Computed values

The (10-10) surface of NbCrAs2 (space group P-3m1) was studied in r²SCAN, where its surface energy per unit area equals 1.16 J m-2.
InAlNbTe5 (space group R3m) was studied in r2SCAN+rVV10 (remark: the magnetic order is undecided), where its total magnetic moment per atom equals 0.12 μB per atom.
Within r²SCAN, intermetallic Nb₃V₂Mn₇ (space group R3m) is found to have a max. atomic moment of 3.56 μ_B, a spontaneous magnetization of 0.75 T and a modulus of the electron spin polarization P(E_F) of 20 %.
gallium vanadium oxide (GaV₂O₅) (space group C2/c) was studied in HSE, where its average altermagnetic spin splitting (HSE06) equals 0.084 eV.
Within r2SCAN+U, lithium iron oxide (Li₂FeO₃) (space group Cmc2₁) is found to have a total magnetic moment per atom of 0.00 μB per atom.
Within r²SCAN, TiNb4Te8 (space group P63/mmc) is found to have a formation energy of -0.62 eV atom⁻¹.
Within r²SCAN, praseodymium hydride (PrH₃) (space group Imm2) is found to have a formation energy of -0.62 eV atom⁻¹.
Within r²SCAN, InGe₃N₅ (space group P2₁) is found to have a ρ of 5.63 g/cm³, an energy above the convex hull of competing phases of 73 meV per atom and an atomisation energy per atom of 4.30 eV atom⁻¹.
W2Al4Si (space group C2/m) was studied in r²SCAN, where its calculated energy band gap equals 0.16 eV.
Within r²SCAN, NaSrSb (space group P-62m) is found to have a high-frequency dielectric constant ε_∞ (r2SCAN) of 7.91.
Within r²SCAN, the (112̄3) surface of silver gallium sulfide (AgGaS₂) (space group P6₃/mmc) is found to have a surface energy per unit area of 0.19 J m-2.
yttrium nickel nitride (Y₃Ni₆N) (space group P2₁/m) was studied in r²SCAN, where its calculated energy band gap equals 0.00 eV.